DFT results

O vacancy with added N near the amorphous SiO2/amorphous InGaZnO4 interface (model 2), at a depth of 0.5 Å in amorphous InGaZnO4 from interface 2; r2SCAN (remark: one site in one model; the defect moves or rebonds away from this site; a lower structure may be missing; includes a wider rearrangement of the stack; not checked against measurements); nitrogen binding energy (positive when bound, relative to the free atom) for a charge-conserving reaction at q = +2: 1.69 eV; binding energy of N relative to a free N atom (positive if bound), Fermi level at the VBM of amorphous InGaZnO4: 1.69 eV
an O vacancy with added N near the interface of amorphous Al2O3 on amorphous InGaZnO4, 2.0 Å into the amorphous Al2O3 from interface 1; HISS (remark: one site in one model; a lower structure may be missing; includes a wider rearrangement of the stack; not checked against measurements); nitrogen binding energy (positive when bound, relative to the free atom) for a charge-conserving reaction at q = +2: 2.59 eV; binding energy of N relative to a free N atom (positive if bound), Fermi level at the VBM of amorphous InGaZnO4: 4.61 eV; binding energy of N relative to a free N atom (positive if bound), Fermi level at midgap of amorphous InGaZnO4: 2.83 eV; N binding energy with EF at the conduction band edge of a-InGaZnO4 (free-atom reference, positive = bound): 6.27 eV